DFT results

r2SCAN run on stannite-type copper zinc germanium sulfide finished: n(Cu 3d) per atom summed over filled states = 9.7, Cu 3d-band center vs. VBM (occupied states) = -2.00 eV, n(Zn 3d) per atom summed over filled states = 10, Zn 3d-band center vs. VBM (occupied states) = -7.51 eV, n(Ge 4s) per atom summed over filled states = 1.3, Ge 4s-band center vs. VBM (occupied states) = -11.02 eV
r2SCAN+U run on Co2P5O15 [P2/c] finished: n(Co 3d) per atom summed over filled states = 6.9, occupied Co 3d band center relative to the Fermi level = -4.00 eV, n(P 3p) per atom summed over filled states = 1.1, occupied P 3p band center relative to the Fermi level = -6.55 eV, n(O 2p) per atom summed over filled states = 4.9, occupied O 2p band center relative to the Fermi level = -3.95 eV
r2SCAN+U run on CuNiAlF6 [P-31c] finished: n(F 2p) per atom summed over filled states = 5.7, F 2p-band center vs. VBM (occupied states) = -7.44 eV
r2SCAN+rVV10 run on strontium indium chloride SrIn2Cl8 [P2/c] finished: n(In 5s) per atom summed over filled states = 0.8, In 5s-band center vs. VBM (occupied states) = -5.96 eV, n(In 5p) per atom summed over filled states = 1.3, n(Cl 3p) per atom summed over filled states = 5.5, Cl 3p-band center vs. VBM (occupied states) = -1.18 eV
r2SCAN+rVV10 run on potassium lanthanum praseodymium sulfide K3La2PrS6 [C2/m] finished: n(K 3p) per atom summed over filled states = 6.0, K 3p-band center vs. VBM (occupied states) = -12.41 eV, n(La 5d) per atom summed over filled states = 1.7, n(La 4f) per atom summed over filled states = 0.2, La 4f-band center vs. VBM (occupied states) = -0.58 eV, n(Pr 5d) per atom summed over filled states = 1.8
r2SCAN+rVV10 run on C16H12Cl2O2 [P-1] finished: n(C 2p) per atom summed over filled states = 2.7, C 2p-band center vs. VBM (occupied states) = -4.52 eV, n(H 1s) per atom summed over filled states = 0.7, H 1s-band center vs. VBM (occupied states) = -5.63 eV, n(O 2p) per atom summed over filled states = 4.5, O 2p-band center vs. VBM (occupied states) = -3.27 eV
r2SCAN+rVV10 run on thallium cadmium tin bromide Tl2CdSnBr6 [R3] finished: n(Tl 6s) per atom summed over filled states = 2.0, Tl 6s-band center vs. VBM (occupied states) = -4.12 eV, n(Tl 6p) per atom summed over filled states = 0.8, n(Cd 4d) per atom summed over filled states = 10, Cd 4d-band center vs. VBM (occupied states) = -8.17 eV, n(Sn 5s) per atom summed over filled states = 1.9
r2SCAN run on Hf2AuGa3 intermetallic [Cm] finished: n(Hf 5d) per atom summed over filled states = 3.1, occupied Hf 5d band center relative to the Fermi level = -2.31 eV, n(Au 5d) per atom summed over filled states = 9.4, occupied Au 5d band center relative to the Fermi level = -5.78 eV, n(Ga 4s) per atom summed over filled states = 1.0, occupied Ga 4s band center relative to the Fermi level = -7.50 eV
r2SCAN+rVV10 run on potassium lithium lead selenide KLiPbSe2 [C2/m] finished: n(K 3p) per atom summed over filled states = 6.0, K 3p-band center vs. VBM (occupied states) = -13.57 eV, n(Pb 6s) per atom summed over filled states = 1.9, Pb 6s-band center vs. VBM (occupied states) = -7.10 eV, n(Pb 6p) per atom summed over filled states = 1.7, n(Se 4p) per atom summed over filled states = 5.0
r2SCAN run on ZrCuZn2 [Cmcm] finished: n(Zr 4d) per atom summed over filled states = 3.5, occupied Zr 4d band center relative to the Fermi level = -1.85 eV, n(Cu 3d) per atom summed over filled states = 9.7, occupied Cu 3d band center relative to the Fermi level = -3.36 eV, n(Zn 3d) per atom summed over filled states = 9.9, occupied Zn 3d band center relative to the Fermi level = -7.30 eV
r2SCAN run on SrGeP2 [C2/c] finished: n(Ge 4s) per atom summed over filled states = 1.2, Ge 4s-band center vs. VBM (occupied states) = -9.73 eV, n(Ge 4p) per atom summed over filled states = 2.5, n(P 3p) per atom summed over filled states = 4.1, P 3p-band center vs. VBM (occupied states) = -2.21 eV
r2SCAN run on barium palladium indium germanide Ba2Pd6InGe [C2/m] finished: n(Ba 5p) per atom summed over filled states = 6.0, occupied Ba 5p band center relative to the Fermi level = -13.63 eV, n(Pd 4d) per atom summed over filled states = 9.5, occupied Pd 4d band center relative to the Fermi level = -2.81 eV, n(In 5s) per atom summed over filled states = 1.3, occupied In 5s band center relative to the Fermi level = -6.07 eV